Calculated properties

Ni3Ge2Si in P63/mmc
functional: r2SCAN
bulk modulus: 163 GPa

CdZrF6 in Fm-3m, compare: mixture
functional: LDA against the same mixture
energy in LDA above the mixture of its competing phases: 78 meV per atom

monoclinic Li2Pt2S5 in C2/m, No. 12
functional: r2SCAN+rVV10
theoretical band gap: 1.1 eV

orthorhombic TaCoP in Pnma, No. 62
functional: two-component LDA
positron lifetime in the perfect crystal: 100 ps